Computed values

Formula & Symmetry & Case & Functional & Remark & Result \\
\hline
orthorhombic NbSn & Cmcm, orthorhombic & (0 0 1) surface, 4.4 Å film & HSE & - & density of states within about 0.2 eV of the Fermi level 0.661 states/eV per atom \\
NiCu & R-3m & (10-11) surface, 8.5 Å film & GGA-PBEsol & - & density of states within about 0.2 eV of the Fermi level 1.154 states/eV per atom; spin polarisation near the Fermi level -62.85 %; largest spin moment on one atom 0.500 μB \\
InSnBi & - & thin (100)-oriented layer, about 9 Å thick, with Au for the outermost In & GAM & doubtful & density of states within about 0.2 eV of the Fermi level 0.525 states/eV per atom \\
CrSi2-type NbGe2 & - & (0001) surface, 6.8 Å film & r2SCAN+SOC & - & density of states within about 0.2 eV of the Fermi level 0.886 states/eV per atom \\
tetragonal Sc2MoSi2 & P4/mbm, tetragonal & (1 0 0) surface, 10.0 Å film & r2SCAN+SOC & - & density of states within about 0.2 eV of the Fermi level 0.694 states/eV per atom \\
monoclinic Pd3Ni7 & C2/m, monoclinic & (1 0 0) surface, 19.1 Å film & r²SCAN & - & density of states within about 0.2 eV of the Fermi level 1.116 states/eV per atom; spin polarisation near the Fermi level -77.86 %; largest spin moment on one atom 1.048 μB \\
tetragonal MgVRu2 & P4/mmm, tetragonal & - & r²SCAN & - & density of states within about 0.2 eV of the Fermi level 0.647 states/eV per atom; mean Fermi velocity 3.999 10⁵ m/s \\
rhombohedral Sc2BiTe & R-3m, rhombohedral & (11-20) surface, 6.2 Å film & LDA & - & density of states within about 0.2 eV of the Fermi level 0.611 states/eV per atom \\